{"compound": "BaCuSb", "space_group": "P63/mmc", "method": "HSE06 hybrid DFT", "calculated energy band gap [eV]": 0.17}
{"compound": "V3Se4Te2", "space_group": "P3m1", "system": "spins ferromagnetic", "method": "HSE06+D3(BJ)", "calculated energy band gap [eV]": 0.00}
{"compound": "CuAuPd6", "space_group": "No. 123", "method": "MACE-MPA-0 (machine-learned potential)", "c44 [GPa]": 73.56, "Voigt-Reuss-Hill Poisson ratio ν_VRH": 0.355, "aggregate compressional wave velocity V_P [km s⁻¹]": 4.208, "polycrystalline shear wave velocity [km s⁻¹]": 1.997, "Debye temperature (elastic) [K]": 269.1}
{"compound": "Ga2AgCo4Fe", "space_group": "No. 123", "system": "cell parameters taken from FeRh4AgGa2", "method": "r2SCAN meta-GGA", "average DOS within approximately ±0.2 eV of the Fermi level [states/eV per atom]": 0.648, "spin polarisation of the electronic states near the Fermi level [%]": -47.33, "highest spin magnetic moment among all atomic sites [μ_B]": 3.059}
{"compound": "ZnCd2Mg3S6", "space_group": "No. 115", "method": "r2SCAN meta-GGA", "ΔH_f [eV/atom]": -1.25}
{"compound": "Ru2MoZr3Si3", "space_group": "No. 38", "system": "-1.5% [001] uniaxial strain, lateral dimensions fixed", "method": "optB88-vdW", "remark": "doubtful: the average over energy may be far from the value at the Fermi level itself, and can even change the other way", "average DOS within approximately ±0.2 eV of the Fermi level [states/eV per atom]": 0.359}
{"compound": "C20H12F2N4O4", "space_group": "No. 9", "method": "rVV10", "mean first-shell distance at the F site [angstrom]": 1.374}
{"compound": "CdZnSeTe", "space_group": "Pmm2", "method": "DFT-LDA", "Debye temperature (elastic) [K]": 208.7}